Computed values

Formula  Space group  Case  Theory  Remark  Isotropic hyperfine parameter a(⁶⁹Ga) [MHz]  Dipolar hyperfine coupling T(⁶⁹Ga) (A∥ = A$_{iso}$ + 2T) [MHz]
zincblende GaAs  No. 216  Zn$_{\mathrm{Ga}}$-V$_{\mathrm{As}}$ complex, charge +1, spin 1/2, about Cs symmetry, nucleus: Ga with 4 As at 2.45 to 2.47 Å, 4.03 Å from the atom with the most spin, mean of 2 alike  r²SCAN on HSE06 geometries  this charge is never the stable one; the isotropic part lacks core polarization; in a test radical the isotropic part was over 25% off the all-electron value  55.8  4.73
α-GaN  -  Be$_{\mathrm{Ga}}$-Mn$_{\mathrm{Ga}}$ complex, charge +1, spin 1, about Cs symmetry, nucleus: Ga with 4 N at 1.93 to 2.01 Å, 3.2 Å from the atom with the most spin, mean of 2 alike  r²SCAN on HSE06 geometries  the isotropic part lacks core polarization; in a test radical the isotropic part was over 25% off the all-electron value  23.3  2.20
monoclinic Ga$_2$O$_3$  -  Be$_{\mathrm{Ga}}$-Ge$_{\mathrm{Ga}}$ complex, charge +1, spin 1/2, on the Ga site with 4 O at a mean 1.84 Å and the Ga site with 4 O at a mean 1.84 Å, about C1 symmetry, nucleus: Ga with 4 O at 1.84 to 1.87 Å, 3.35 Å from the atom with the most spin  PBEsol on HSE06 geometries  the isotropic part lacks core polarization  -13.8  0.30
m-ZrO$_2$  -  Ga$_{\mathrm{Zr}}$-Si$_{\mathrm{Zr}}$ complex, charge 0, spin 1/2, about C1 symmetry, nucleus: Ga with 6 O at 1.92 to 2.10 Å, part of the defect, 4.93 Å from the atom with the most spin  r²SCAN on HSE06 geometries  a lower, rearranged state exists; the isotropic part lacks core polarization; in a test radical the isotropic part was over 25% off the all-electron value  0.85  0.24
wurtzite AlN  No. 186  C$_{\mathrm{N}}$-Ga$_{\mathrm{Al}}$ complex, charge 0, spin 1/2, about C1 symmetry, nucleus: Ga with 1 C at 1.93 Å and 3 N at 1.95 to 1.96 Å, part of the defect, 1.93 Å from the atom with the most spin  r²SCAN on HSE06 geometries  the isotropic part lacks core polarization; in a test radical the isotropic part was over 25% off the all-electron value  -102  2.43
3C-GaP  -  Te$_{\mathrm{P}}$-V$_{\mathrm{Ga}}$ complex, charge +1, spin 3/2, about C3v symmetry, nucleus: Ga with 4 P at 2.35 to 2.37 Å, 2.36 Å from the atom with the most spin, mean of 3 alike  DD-PBE0 on HSE06 geometries  the ground state is unsure; the isotropic part lacks core polarization  -12.1  1.57
4H-SiC  -  Ga$_{\mathrm{Si}}$-F$_{\mathrm{i}}$ complex, 4H polytype, charge -1, spin 1/2, on the hexagonal site of Si, about C1 symmetry, nucleus: Ga with 3 C at 1.93 to 2.00 Å and 1 F at 1.95 Å, part of the defect, 2.51 Å from the atom with the most spin  DD-PBE0 on HSE06 geometries  this charge is never the stable one; the isotropic part lacks core polarization  -64.5  16.6
InGaZnO4  P2/m  Rh on Ga's site, Ga and Zn ordered in rows, charge 0, spin 1, about Cs symmetry, nucleus: Ga with 5 O at 1.87 to 2.19 Å, 3.35 Å from the atom with the most spin, mean of 2 alike  PBEsol on HSE06 geometries  the isotropic part lacks core polarization  31.0  2.02